r2SCAN+rVV10 predicts that C11H13NO3 (P21) has an avg. Bader charge (C) of 0.23 e, an avg. Bader charge (H) of 0.06 e, an avg. Bader charge (O) of -0.97 e and an avg. Bader charge (N) of -0.48 e.
r2SCAN+rVV10 predicts that Ba2CdBr6 (P21/c) has an average Bader volume of Ba of 26.9 Å^3, an average Bader volume of Cd of 16.7 Å^3 and an average Bader volume of Br of 37.2 Å^3.
r²SCAN predicts that MgRh3Zn4 (P4/mmm) has a CIELAB lightness L* of 81, a CIE 1976 a* coordinate of 0.00, a b* coordinate in CIELAB colour space of 7 and a CIELAB chroma C* of 7.
r²SCAN gives Hf$_{3}$Rh$_{4}$Ag (R$\bar{3}$m) an avg. Bader charge (Hf) of 1.71 e, an avg. Bader charge (Rh) of -1.22 e and an avg. Bader charge (Ag) of -0.28 e.
r²SCAN gives Zr$_{5}$O$_{2}$N$_{5}$ (C2/m) a second-order elastic constant C$_{11}$ of 461 GPa, a second-order elastic constant C$_{12}$ of 126 GPa, a second-order elastic constant C$_{13}$ of 158 GPa, a second-order elastic constant C$_{22}$ of 530 GPa, a second-order elastic constant C$_{23}$ of 121 GPa and a second-order elastic constant C$_{33}$ of 370 GPa.
r²SCAN predicts that BaRuGe$_{3}$ (I4mm) has a size of the Ru NMR quadrupolar coupling C$_{Q}$ of 42.5 MHz and a highest-frequency Ru NQR line of 12.8 MHz.
r2SCAN+rVV10 predicts that MnSnTe$_{4}$ (P2/m) has a closest Mn–Te contact distance of 2.73 Å and a closest Sn–Te contact distance of 2.93 Å.
r²SCAN predicts that La6AgGa5 (Immm) has an interband imaginary permittivity ε″ at 0.5 eV of 48, an interband imaginary permittivity ε″ at 0.75 eV of 40, an interband imaginary permittivity ε″ at 1 eV of 47, an interband imaginary permittivity ε″ at 1.25 eV of 41, an interband imaginary permittivity ε″ at 1.5 eV of 32 and an interband imaginary permittivity ε″ at 2 eV of 22.